| Compound | Functional | Remark | Result |
|---|---|---|---|
| the reaction Ti(CH3)Cl3* + Al* → Ti(CH3)Cl2* + AlCl* on Al-terminated γ-TiAl(110) | rev-vdW-DF2 | - | TS Ti···Cl distance (bond cleavage) 2.74 Å; d$_{TS}$(Cl-Al), forming bond 2.52 Å; TS imaginary mode frequency with a frozen slab (absolute value) 68 cm⁻¹; net charge on the adsorbate at the saddle point (Bader partitioning) -1.77 e; zero-point energy correction to the forward activation energy -0.01 eV |
| the reaction Ti(N(CH3)2)2NCl* → Ti(N(CH3)2)2N* + Cl* on N/Ti-terminated TiN(100) | rev-vdW-DF2 | - | TS Ti···Cl distance (bond cleavage) 3.94 Å; TS imaginary mode frequency with a frozen slab (absolute value) 66 cm⁻¹; net charge on the adsorbate at the saddle point (Bader partitioning) -1.29 e; zero-point energy correction to the forward activation energy -0.02 eV |
| the reaction TiCl4* + SiH3* → TiCl3* + SiH3Cl* on Si-terminated C49-TiSi2(021) (axes a < c < b) | rev-vdW-DF2 | DFT didn't follow the whole path | TS Ti···Cl distance (bond cleavage) 3.15 Å; d$_{TS}$(Cl-Si), forming bond 2.24 Å; TS imaginary mode frequency with a frozen slab (absolute value) 67 cm⁻¹; net charge on the adsorbate at the saddle point (Bader partitioning) -0.52 e; zero-point energy correction to the forward activation energy -0.03 eV |